AgCuAu2Sn2 in Immm, (100) surface, 6.0 Å film by GGA-PBE => average nearest-neighbour interatomic distance 2.729 angstrom, height difference between the highest and lowest nuclei in the film 3.917 angstrom, smallest interatomic separation 2.649 angstrom
Zr4TaC5 (110) surface in I4/mmm, d_slab = 6.9 Å by GGA-PBEsol => average nearest-neighbour interatomic distance 2.241 angstrom, height difference between the highest and lowest nuclei in the film 4.684 angstrom, smallest interatomic separation 2.073 angstrom